DFT results

Ba2 Fe1 Nb1 O6 (No. 123), relaxed from P4/mmm; PBEsol (remark: not the ground state); calculated band gap: 0.00 eV
Mo3 S8 W1 (No. 25), P = 3 GPa; PBE+D3(BJ); calculated band gap: 0.59 eV
Cl2 P2 Sc1 Ta1 (No. 187); rev-vdW-DF2; volume: 19.2 Å³ per atom
Ge1 O6 Si2 (No. 21); PW91; mean electron mass: 1.29 electron masses
bcc Ta; MACE-MPA-0 (machine-learned potential); bulk modulus: 203 GPa [experimental value: bulk modulus 191 GPa (bcc)]
Nb1 O6 Sr2 Zr1 (No. 25); vdW-DF-C09 (remark: doubtful: it includes the strain energy of another functional's geometry); energy of formation: -3.39 eV per atom
Ag1 Cs1 O1 (No. 139), relaxed from I-4m2; PBEsol; energy relative to the I4/mmm structure: 0.00 meV/atom
Ga4 Mn1 (No. 229), +3% strain along [111], no Poisson relaxation; PBE; net moment: 0.00 μB per atom